Calculated properties

Co(EtCp)2 adsorbed on Co(0001) was studied in detailed balance with unit sticking on rev-vdW-DF2 (remark: this method missed its lab check on binding energies), where its log10(k$_d$/s⁻¹) for desorption at 200 °C equals 0.3, its log10(k$_d$/s⁻¹) for desorption at 300 °C equals 3.6 and its log10(k$_d$/s⁻¹) for desorption at 400 °C equals 5.9.
Within PBEsol on HSE06 geometries, an O vacancy (charge 0; 3.1 Å into the amorphous SiO2 from the interface; nearest its centre are Si at 1.4 Å, Si at 1.4 Å and O at 2.2 Å) in a stack of amorphous HfO2 on amorphous SiO2 (remark: atoms' shifts narrowly missed their lab check; one small model of the interface) is found to have a defect-induced ΔE$_B$(Si 2p) (initial state, one atom 1.4 Å from the defect center, lower of 2 distinct values there) of -0.11 eV, an initial-state Si 2p core-electron binding energy shift (ΔCEBE) induced by the defect on one atom lying 1.4 Å from its centre, the higher in value of 2 classes at that radius of 0.04 eV, a defect-induced initial-state O 1s CLS of a single atom at 2.2 Å from the centre of the defect of 0.21 eV, a defect-induced initial-state O 1s CLS of a single atom at 2.5 Å from the centre of the defect of 0.00 eV, a defect-induced O 1s core-level binding energy shift (initial-state approximation, single atom at 2.6 Å from the defect centre, 3rd highest in value of 3 groups there) of -0.04 eV and an initial-state contribution to the defect-induced O 1s binding-energy shift ΔE$_B$ of an individual atom 2.6 Å from the defect center (algebraically 2nd highest of 3 distinct shifts at that distance) of 0.06 eV.
Within detailed balance with unit sticking on rev-vdW-DF2, adsorbed CH$_3$C(CH$_3$)O on Cu(111) (remark: this method missed its lab check on binding energies) is found to have a log10(k$_d$/s⁻¹) for desorption at 200 °C of 12.1, a log10(k$_d$/s⁻¹) for desorption at 300 °C of 12.8 and a log10(k$_d$/s⁻¹) for desorption at 400 °C of 13.2.
Within DFT (r2SCAN), an O atom (bonded to 2 In, 1 Ga and 1 Zn; 3.19 Å from the defect) at an O vacancy holding two H (charge 0; as two H on metals; the missing O was bonded to 3 In and 1 Zn; nearest metals In at 2.1 Å, In at 2.3 Å, Zn at 2.3 Å, In at 2.4 Å and Zn at 2.9 Å) in a-InGaZnO$_4$ (remark: not checked against measurements; a learned potential made the glass; includes a lasting rearrangement of the glass; with the core hole its sign may differ) is found to have an initial-state chemical shift of the O 1s binding energy from its mean in the defect-free film of 0.46 eV and a change in the atom's initial-state O 1s binding energy on introducing the defect of 0.22 eV.
Within scalar-relativistic LDA, an isolated pair of neutral Ga and Y atoms (lowest electronic state found, spin-unrestricted) (remark: unlike r2SCAN's) is found to have a twice the total spin projection (2S_z) at 0.9 Å of 0.00.
Within r2SCAN+rVV10, the reaction Ga(CH3)3(g) → Ga(CH3)2* + CH3* (dissociative adsorption; Ga(CH3)2 goes to the As atom and CH3 to the Ga atom) at a threefold atom at the trench's edge and the dimer atom that it bears (bare Ga and bare As) on clean β2(2×4) reconstruction of GaAs(001) (2.55 nm² supercell) (remark: this method missed its lab check on barriers; no saddle was found; the barrier from the intact adsorbed state is unknown) is found to have a barrier height with respect to the start of the path of 0.00 eV.
The reaction HfCp2Cl2 → Hf(C5H5)2Cl* + Cl* (HfCp2Cl2 = dichlorobis(cyclopentadienyl)hafnium) on amorphous TiO$_2$ with 4.1×10¹⁴ OH/cm² (surface cell area 1.46 nm²) was studied in r2SCAN+rVV10 (remark: not checked against measurements; one patch of a glass that a learned potential made), where its ΔE$_{rxn}$ (separated reactants → adsorbed products, surface annealed) equals -1.46 eV.
Within r2SCAN-D4/SMD//B3LYP-D4 with 12 explicit outer waters, the aqueous equilibrium [Ti(OH)4(H2O)2] + C2F3O2⁻ + H⁺ ⇌ [TiO(C2F3O2)(OH)(H2O)3] + H2O (ligand, in any protonation state: trifluoroacetate) (remark: not checked against measurements, and ωB97M-V/SMD's mean absolute error on binding constants is 1.8 log units) is found to have a log K at 25 °C of 5.1.
Within TASK, defect complex of an oxygen vacancy and an added sulfur atom near the a-Al$_2$O$_3$/a-InGaZnO$_4$ heterointerface (6.4 Å from interface 1 on the amorphous InGaZnO$_4$ side) (remark: one site in one model; one charge is only metastable; the glass itself may hold the carrier; its depth differs with its charge; the same calculation in HSE06 missed its lab check) is found to have a thermodynamic transition level ε(+3/+2) relative to the valence band maximum of amorphous InGaZnO$_4$ of -0.11 eV.
Within RPBE//r2SCAN+rVV10, the reaction SiH3* + H* → SiH2* + H2(g) (elimination from an adsorbed fragment; the group's H leaves with the other site's H) at the two atoms of one dimer (Si-SiH3 and Si-H) on otherwise H-passivated Si(001)-2×1 surface (2.36 nm² supercell) (remark: not checked against measurements; the path's product lies well above the lowest) is found to have a reverse activation energy from the adsorbed products of 0.09 eV.
the aqueous cleavage of the Si-O bond of Si(NHSiH3)2(OH)-OSiH3 (a cluster model of silicon oxynitride) by HF with H3O⁺ (3 further explicit waters, etchant at 1 mol/L, its parts already together, associative path) was studied in PBE0-D3(BJ)/SMD//B3LYP-D4 (remark: this method missed its lab check), where its G$_{rel}$ of the reactant complex (RC) at 25 °C, with the infinitely separated reactants set to zero equals 12.2 kJ mol⁻¹, its Gibbs free energy of the first transition state (Si-F bond formation and H transfer) relative to the separated reactants at 25 °C equals 35.9 kJ mol⁻¹, its Gibbs free energy of the first intermediate (adduct) relative to the separated reactants at 25 °C equals -12.7 kJ mol⁻¹, its free energy of the hydrogen-transfer transition state TS2 with respect to the isolated reactants at 25 °C equals 1.3 kJ mol⁻¹, its ΔG(IM2) relative to isolated reactants (adduct, T = 25 °C) equals -25.0 kJ mol⁻¹ and its free-energy change at 25 °C on going from the isolated reactants to the third transition state (formation of the Si-O bond) equals 2.8 kJ mol⁻¹.
Within HSE06 on r2SCAN geometries, an O atom (bonded to 3 Ga; 2.67 Å from the defect) at an O vacancy holding one H (charge +1; as H on metal; the missing O was bonded to 4 Ga; nearest metals Ga at 1.8 Å, Ga at 2.1 Å, Ga at 2.2 Å, Ga at 2.3 Å and Ga at 3.4 Å) in amorphous Ga2O3 (remark: such values missed their lab check; a learned potential made the glass) is found to have a C_Q(¹⁷O) of 4.45 MHz.
Within DFT (PBEsol), Co at the coincidence interface of Ru(0001) with N-terminated wurtzite AlN(000-1) (one solute atom per 0.76 nm², matched at 4:3 surface cells, rotated by 30°, AlN strained by 0.5% and 0.5%) (remark: not checked against measurements; an idealized interface, with no sites tried inside the AlN) is found to have a segregation energy at the preferred site with respect to the substitutional position in bulk Ru (negative = exothermic) of -0.22 eV.
Within r2SCAN+rVV10, a substrate-free Hf$_{0.5}$Zr$_{0.5}$O$_2$ film 8 cation layers thick, cut parallel to the ($\bar{1}$01) plane of the monoclinic P21/c crystal (Hf and Zr occupying alternate planes, -1.5% equibiaxial strain, adsorbate-free) (remark: not checked against measurements) is found to have a ⟨M–O⟩ bond length of 2-coordinated surface O atoms of 2.02 angstrom, a mean Bader charge of 2-coordinate oxygen at the surface of -1.25 e, a ⟨M–O⟩ bond length of 3-coordinated surface O atoms of 2.10 angstrom and a mean Bader charge of 3-coordinate oxygen at the surface of -1.31 e.
Within PBEsol ΔSCF on r2SCAN+rVV10 geometries, a surface Mo atom (bonded to 10 Mo, and to Mo and Cl of the adsorbate; level with the adsorbate-free surface's top heavy atom; one of 3 alike) beside the adsorbed product of the step MoCl5 → MoCl4* + Cl* on bare Mo(110) (coverage 0.89 per nm²) (remark: its lab check passed, but had no case like this; the product may have lower forms) is found to have an E$_B$(Mo 3d5/2) (E$_F$ = 0, calibrated to one experimental line) of 227.71 eV and a Mo 3d5/2 binding energy shift relative to the substrate peak of -0.19 eV.
Within r2SCAN + harmonic transition-state theory, an N dangling bond (backed by two Si) near the interface of Si2N2O on Si(001) (4.6 Å into the amorphous Si2N2O from interface 1, total charge 0, reaction: N• + H2 → N-H + H) (remark: one path at one site in one model; only H's modes are counted; no tunnelling; not checked against measurements) is found to have a ratio of reverse rate constants for H and D, k$_r$(H)/k$_r$(D), at 125 °C of 2.3 and a ratio of reverse rate constants for H and D, k$_r$(H)/k$_r$(D), at 400 °C of 1.8.
Within harmonic transition-state theory on RPBE//rev-vdW-DF2, cleavage of Pt(CH$_3$)$_3$* into Pt(CH$_3$)$_2$* and CH$_3$* on PtSi(011) terminated by Si (axis convention b < a < c) (remark: no saddle was found on the path) is found to have a base-10 logarithm of the forward reaction rate constant in s⁻¹ at 200 °C of 13.0, a base-10 logarithm of the forward reaction rate constant in s⁻¹ at 300 °C of 13.1 and a base-10 logarithm of the forward reaction rate constant in s⁻¹ at 400 °C of 13.1.
Within PBE0-D3(BJ)//ωB97X-D3(BJ), electron-impact polar dissociation of CoS gas to S⁻ + Co⁺ (remark: not checked against measurements) is found to have a thermochemical threshold at 0 K of 9.14 eV.
Within DFT (LDA), rutile TiO2 with 2 In for Ti and 1 O vacancy in 8 formula units (lowest arrangement found, stress-free, space group Imm2, the ideal rutile cell's axes a ≤ b, single domain at 0 K and fixed strain) (remark: the same calculation in r2SCAN+rVV10 missed its lab check; undoped rutile TiO2 comes out much too soft) is found to have a smallest principal component of the static permittivity tensor of 16.2, an intermediate principal static dielectric constant of 31.7 and a largest eigenvalue of the static dielectric tensor of 52.4.
Within transition-state theory on ωB97M-V//r2SCAN+rVV10, the reaction Ge-H* + SiH3Cl → Ge-Cl* + SiH4 on Ge(100)-(2×1), with one H on each dimer atom (1.28 nm² cell, gas at 10 Pa) (remark: r2SCAN+rVV10 missed its lab check on sticking probabilities; a lower path may exist) is found to have an Arrhenius activation energy of the surface reaction starting from the adsorbed state at 250 °C of 1.68 eV, a log k (base 10, k in s⁻¹) for the surface reaction from the adsorbed state at 250 °C of -3.5, a log10 of the rate constant of the reverse reaction in s⁻¹ at 250 °C of -2.1 and a log10 of the reaction probability per impingement at T = 250 °C of -16.4.
Within ωB97M-V//PBE0-D3(BJ), the gas-phase reaction Zr(OiPr)4 + H2O → Zr(OH)(OiPr)3 + iPrOH (remark: not checked against measurements; the saddle lies below the separated products; the reactants first form a complex; the barrier from the reactants' complex may be much higher) is found to have a single-step enthalpy of the transition state relative to separated reactants at 298 K of -14.9 kJ mol⁻¹, a ΔG‡ (298 K, 1 bar), one step, relative to separated reactants of 43 kJ mol⁻¹, a ΔG‡ (500 K, 1 bar), one step, relative to separated reactants of 83 kJ mol⁻¹ and a ΔG‡ (700 K, 1 bar), one step, relative to separated reactants of 122 kJ mol⁻¹.
Within hybrid DFT (HSE06), Zn$_{\mathrm{Si}}$ in alpha-quartz SiO$_2$ (space group P3$_2$21, No. 154) (charge -1, spin 1/2, about C2 symmetry, nucleus: Si with 4 O at 1.60 to 1.61 Å, 4.1 Å from the atom with the most spin, mean of 2 alike) is found to have a Voronoi atomic spin population ρ of 0.001 electrons.
Within r2SCAN+rVV10, the reaction SiH2I2 → SiH2I* + I* on NH$_2$/NH-terminated amorphous Si$_3$N$_4$ (4.3 NH$_2$/nm², 4.3 NH/nm²) (surface cell area 1.16 nm²) (remark: this method missed its lab check on barriers; its edge-sharing tetrahedra may be unusually reactive; one patch of a glass that a learned potential made; the adsorbed molecule has a nearly broken bond; the slab has a lower form) is found to have a reaction barrier from the adsorbed state of 0.92 eV.
Within r2SCAN-D4//ωB97X-D3(BJ), the gas-phase dissociative ionization e⁻ + MoO2(OEt) → MoO(OEt)⁺ + O + 2 e⁻ (remark: not checked against measurements) is found to have a thermochemical threshold at 0 K of 14.20 eV.